{"formula": "ordered LiIn0.5Ga0.5Se2", "sg": "I-4, #82", "case": "under 4.5 GPa pressure", "xc": "B3LYP", "theoretical VBM–CBM gap [eV]": 3.29}
{"formula": "ordered Nb2W0.5Mo0.5", "sg": "P-3m1, #164", "xc": "HSE", "lowest zone-center optical phonon frequency (negative if imaginary) [cm⁻¹]": 136.8}
{"formula": "C4 Hf1 Mo2 V1", "sg": "I4/mmm, #139", "xc": "GGA-PBEsol", "heat of formation [eV atom⁻¹]": -0.31}
{"formula": "Si2 Ta1 Ti1", "sg": "Pmn21, #31", "xc": "r²SCAN", "heat of formation [eV atom⁻¹]": -0.64}
{"formula": "I1 O6 Sc1 Sn1", "sg": "P312, #149", "case": "+2.4% biaxial strain parallel to (0001), zero out-of-plane strain", "xc": "HISS", "theoretical VBM–CBM gap [eV]": 2.86}
{"formula": "Mo4 Nb3", "sg": "R-3m, #166", "xc": "mBEEF", "N(E) within ~0.2 eV of EF [states/eV per atom]": 0.510}
{"formula": "LaRuZnB2", "sg": "I-4m2", "xc": "HSE", "bulk modulus B0 [GPa]": 121}
{"formula": "Ga1 La1 Zn1", "sg": "C2/m, #12", "xc": "SG4", "volume per atom [Å3/atom]": 21.6}
{"formula": "SrMgAl2Ge2", "sg": "P-3m1", "xc": "PET-OMAD-S (machine-learned potential)", "volume per atom [Å3/atom]": 20.9}
{"formula": "Ba2MgCaSe4", "sg": "P2/m", "xc": "AM05", "remark": "doubtful", "electron effective mass [mₑ]": 0.42}
{"formula": "La1 Pb2 Pd1 Zn1", "sg": "I-4m2, #119", "xc": "optB88-vdW", "heat of formation [eV atom⁻¹]": -0.29}
{"formula": "Cu2SiS3", "sg": "Cmc21", "case": "-3% biaxial strain in the (001) plane", "xc": "r²SCAN", "E_strained − E_unstrained [meV/atom]": 18.34, "average of the two in-plane principal stresses (tension taken as positive) [GPa]": -5.777}
{"formula": "Cs1 In1 Te2", "sg": "C2, #5", "xc": "r²SCAN", "bulk modulus B0 [GPa]": 9}
{"formula": "ordered In0.4Al0.6As0.4Sb0.6", "sg": "R3m, #160", "case": "-4.5% biaxial strain parallel to (0001), zero out-of-plane strain", "xc": "r²SCAN", "lowest zone-center optical phonon frequency (negative if imaginary) [cm⁻¹]": 32.13}
{"formula": "Re1 Ti2", "sg": "P-3m1, #164", "xc": "PET-OMAD-S (machine-learned potential)", "volume per atom [Å3/atom]": 15.1}
{"formula": "ordered In0.6Al0.4P0.8Sb0.2", "sg": "R3m, #160", "case": "biaxially strained by +4.5% in the (0001) plane", "xc": "HSE", "theoretical direct band gap [eV]": 0.297, "E_strained − E_unstrained [meV/atom]": 41.92, "average of the two in-plane principal stresses (tension taken as positive) [GPa]": 5.543}
{"formula": "ordered BeHg0.5Zn1.5O3", "sg": "P3m1, #156", "xc": "MACE-MPA-0 (machine-learned potential)", "bulk modulus B0 [GPa]": 127}
{"formula": "CrCuTe4", "sg": "P2/m", "case": "on the lattice of CrAuTe4", "xc": "HSE", "N(E) within ~0.2 eV of EF [states/eV per atom]": 0.134, "electron spin polarization in an energy window around EF [%]": 38.54, "largest atomic spin magnetic moment [μ_B]": 3.462}
{"formula": "C2 Hf1 Mo1 W1", "sg": "R3m, #160", "xc": "SevenNet-0 (machine-learned potential)", "heat of formation [eV atom⁻¹]": -0.30}
{"formula": "Mn3 Pt1", "sg": "R-3m, #166", "xc": "HISS", "remark": "doubtful: the cells may be in different spin or electronic states, so their differences needn't come from the stated change", "net spin moment [μ_B/atom]": 2.98}
{"formula": "Zn3Hg3Se2S4", "sg": "Cm", "xc": "HISS", "electron effective mass [mₑ]": 0.14}
{"formula": "ordered Mn3GaSn0.5Si1.5", "sg": "Cmmm, #65", "xc": "r²SCAN", "remark": "doubtful: it relaxed to a cell whose proportions differ from the given one's by over 8%", "heat of formation [eV atom⁻¹]": -0.10}
{"formula": "Bi1 Cl6 Mg1 Tl1", "sg": "P312, #149", "case": "biaxially strained by -2.4% in the (11-20) plane", "xc": "r²SCAN", "remark": "without LO-TO splitting", "maximum zone-center phonon frequency (no LO-TO splitting) [cm⁻¹]": 273}
{"formula": "ilmenite-type ZnGeO3", "xc": "GGA-PBEsol", "lowest zone-center optical phonon frequency (negative if imaginary) [cm⁻¹]": 125.8, "average electronic part of the relative permittivity": 4.467, "directionally averaged long-wavelength refractive index": 2.113}
{"formula": "K2CaCdSb2", "sg": "P-4m2", "case": "-1.2% uniaxial strain along [100]", "xc": "HSE", "lattice parameter c [Å]": 8.445, "theoretical density [g/cm3]": 3.771, "mean nearest-neighbour distance [Å]": 3.254, "min. K–1NN distance [Å]": 3.653, "longest K bond length in the first coordination shell [Å]": 3.913, "average lateral strain [%]": 0.264}
{"formula": "Al2 C1 N1 O1 Sc1", "sg": "R-3m, #166", "case": "-3% axial strain in the [11-20] direction", "xc": "SevenNet-l3i5+D3(BJ) (machine-learned potential)", "E_strained − E_unstrained [meV/atom]": 8.891, "tension-positive uniaxial stress [GPa]": -8.595}
{"formula": "ordered Ba0.5Ca0.5PdO3", "sg": "Amm2, #38", "xc": "mBEEF", "remark": "doubtful", "electron effective mass [mₑ]": 1.25}
{"formula": "Ga5 Sc4 Si3", "sg": "Cm, #8", "xc": "PET-OMAD-S (machine-learned potential)", "G_VRH [GPa]": 36.17, "Hill Young's modulus EH [GPa]": 94.41, "maximum zone-centre vibrational frequency of the computational cell [cm⁻¹]": 320.0, "Hill-averaged Poisson ratio": 0.305, "vL (polycrystal) [km/s]": 5.104, "vt (polycrystal) [km/s]": 2.704}
{"formula": "Be2Cd2STe3", "sg": "P-4m2", "xc": "GGA-PBEsol", "electron effective mass [mₑ]": 0.13}
{"formula": "Ag3 Cu3 La4 Pt2", "sg": "Fmm2, #42", "xc": "r2SCAN+rVV10", "N(E) within ~0.4 eV of EF [states/eV per atom]": 0.618}
{"formula": "Bi1 Li1 O1 Se1", "sg": "P4/nmm, #129", "case": "biaxially strained by -0.75% in the (001) plane", "xc": "M06", "theoretical direct band gap [eV]": 3.189}
{"formula": "Nb2 Pt3 Ru6 Ta1", "sg": "C2/m, #12", "xc": "MACE-MPA-0 (machine-learned potential)", "G_VRH [GPa]": 146.2, "Hill Young's modulus EH [GPa]": 375.5, "maximum zone-centre vibrational frequency of the computational cell [cm⁻¹]": 211.3, "E_mix (ref. NbRu2Pt and TaRu2Pt, both P4/mmm) [meV/atom]": -1.297, "Hill-averaged Poisson ratio": 0.284, "vL (polycrystal) [km/s]": 5.850}